DFT results

| Crystal | Symmetry | Case | Method | Remark | Result | experimental value |
|---|---|---|---|---|---|---|
| Sc₃AlO₆ | R3, #146 | neutral Sc_Al defect, 40-atom cell, from the pure elements | r²SCAN+D3(BJ) | doubtful: it includes the strain energy of another functional's geometry | defect formation enthalpy ΔH_f -1.32 eV | - |
| (112̄0) hexagonal tungstia surface | P6/mmm, #191 | 12.3 Å film | PBEsol | - | electron affinity (EA) 6.33 eV | WO3 (P21/c): electron affinity 6.4 eV |
| Zr3RuW2Si3 | Amm2 | (010) surface, 18.3 Å film | r2SCAN | - | WF 3.90 eV | - |
| (1 1 0) VWSi₄ surface | C2/m, #12 | 5.9 Å film | SevenNet-l3i5 (machine-learned potential) | - | γ_surf 1.82 J m-2 | - |
| caesium aluminate (CsAlO₂) | Fd3̄m, #227 | Zn_Al defect, 1 in 8 | PBEsol | - | total magnetization of the cell 0.999 Bohr magnetons; largest local spin magnetic moment μ_spin 0.117 Bohr magnetons | - |
| MgCuO₂ | Pmn2₁, #31 | - | PBEsol | - | computed band gap E_g 0.00 eV | - |
| (101̄0) wurtzite cadmium(II) telluride surface | P6₃mc, #186 | 16.2 Å film | HSE06@PBE | - | IP 5.72 eV | CdTe (F-43m): ionisation energy 5.8 eV |
| TaNbTeSe₇ | P1, #1 | - | PBE+SOC | doubtful: it includes the strain energy of another functional's geometry | formation energy from the elements -0.48 eV per atom | - |
| Si₅C₃Ge₂ | Cm, #8 | - | PBEsol | - | a-axis lattice constant 5.926 angstrom; cell length b 17.13 angstrom; c lattice constant 3.262 angstrom | - |
| (0 0 1) rock salt hafnium(III) nitride surface | Fm3̄m, #225 | 18.2 Å film | WC | doubtful: it includes the strain energy of another functional's geometry | γ_surf 1.69 J m-2 | - |
| Ag3CuNi2Sn2 | Amm2 | neutral Ag vacancy (next to 4 Ag, 4 Ni and 4 Sn), 32-atom cell, from the pure elements | r2SCAN | doubtful: it includes the strain energy of another functional's geometry | defect formation enthalpy ΔH_f 0.04 eV | - |
| TaVO5 | P21/m | (010) surface, 7.4 Å film | PBEsol | - | IP 6.66 eV | - |
| (101̄0) hexagonal diamond elemental silicon surface | P6₃/mmc, #194 | 10.0 Å film, hydrogen-capped | HSEsol | - | IP 4.99 eV | - |
| TaWS₂Se₂ | P3m1, #156 | neutral v_Ta defect, 24-atom cell, from the pure elements | PET-OMAD-S (machine-learned potential) | doubtful: it includes the strain energy of another functional's geometry | defect formation enthalpy ΔH_f 4.72 eV | - |
| (0 0 1) Mg₆SiSn₂ surface | Immm, #71 | 14.0 Å film | LDA | - | IP 3.99 eV | - |
| (1 0 0) KIn₄ surface | I4/mmm, #139 | 7.4 Å film | r²SCAN+D3(BJ) | - | WF 3.62 eV | - |
| copper thiogallate (CuGaS₂) | R3̄m, #166 | neutral v_Ga defect, 28-atom cell, from the pure elements | PBEsol | - | defect formation enthalpy ΔH_f 1.36 eV | - |
| Ga3Al3As3Sb2P | P31m | - | PBEsol | - | formation energy from the elements -0.29 eV per atom | - |
| WTaSTe₃ | Pm, #6 | - | MACE-MPA-0 (machine-learned potential) | - | incompressibility 24 GPa | - |
| (0 1 0) TiPdSi₂ surface | Pmc2₁, #26 | 14.4 Å film | PBE | - | mean nearest-neighbor separation 2.451 angstrom; film thickness t from the outermost nuclear positions 13.69 angstrom; shortest nearest-neighbor distance 2.388 angstrom | - |
| InGaAl₄B₂P₈ | Pm, #6 | - | PBE+D3(BJ) | - | harmonic average of the effective mass of holes over crystal directions 0.296 m0 | - |
| Al3Ag | Pm-3m | (111) surface, 9.3 Å film | PBEsol | - | mean nearest-neighbor separation 2.824 angstrom; film thickness t from the outermost nuclear positions 7.128 angstrom; shortest nearest-neighbor distance 2.815 angstrom | - |
| double perovskite NaBa₂ReO₆ | - | - | LAK | - | computed band gap E_g 2.24 eV | - |
| cubic perovskite rubidium trifluorocadmate | - | neutral v_Rb defect, 40-atom cell | PBEsol | doubtful | total magnetization of the cell 0.229 Bohr magnetons; largest local spin magnetic moment μ_spin 0.008 Bohr magnetons | - |
| Rb₂ClI | P4/mmm, #123 | - | HSE06@PBE | - | computed widest gap in the density of states around E_F 4.396 eV; computed occupied-unoccupied gap 4.396 eV | - |
| Mg2Pb | Fm-3m | Cu substituting for Mg, 1 in 16 | PBE | doubtful | ΔE_sub 0.86 eV | - |
| InBP2 | R3m | (11-20) surface, 5.4 Å film | PBE | - | computed band gap E_g 0.22 eV | - |
| HfSnS₄ | P3̄m1, #164 | Nb_Hf defect, 1 in 4 | r²SCAN+D3(BJ) | doubtful | total magnetization of the cell 1.006 Bohr magnetons; largest local spin magnetic moment μ_spin 0.616 Bohr magnetons | - |
| Na3Ag2Cl5 | Immm | neutral Na interstitial, 30-atom cell, from the pure elements | PBEsol | - | defect formation enthalpy ΔH_f -0.23 eV | - |
| boron nitride (BN) | P6̄m2, #187 | neutral Fᵢ defect, 36-atom cell, N-rich | r2SCAN | doubtful: it includes the strain energy of another functional's geometry | defect formation enthalpy ΔH_f 0.41 eV | - |
| La₆GaAs | P4/mmm, #123 | Si_As defect, 1 in 4 | PBE | - | ΔE_sub 1.04 eV | - |
| α-trigermanium tetranitride | - | - | LDA | doubtful: it includes the strain energy of another functional's geometry | formation energy from the elements -0.31 eV per atom | Ge3N4 (phase not stated): formation enthalpy -15.1 kcal/mol (298 K) |